DFT results

Crystal & System & Theory & Remark & log10 of the site-normalized net reaction rate in s⁻¹ at 150 °C, with competing channels neglected & log10 of the site-normalized net reaction rate in s⁻¹ at 250 °C, with competing channels neglected & log10 of the site-normalized net reaction rate in s⁻¹ at 350 °C, with competing channels neglected \\
\hline
a-SiO2 slab with 4.1 surface OH per nm² & reaction O-H* + Ru(EtCp)2 → O-Ru(EtCp)* + EtCpH (Ru(EtCp)2 = bis(ethylcyclopentadienyl)ruthenium) at a full inhibitor layer of butyltrihydroxysilane (bound by Si(nBu)(OH)3 + H* → SiC4H11O2* + H2O; 2.8 per nm²), 1.45 nm² cell, gas at 10 Pa & transition-state theory on r²SCAN+rVV10 & not checked against measurements; from a constrained structure, not a true saddle; one patch of a glass that a learned potential made; the slab has a lower form; with estimated vibrations & -29.7 & -24.7 & -21.2 \\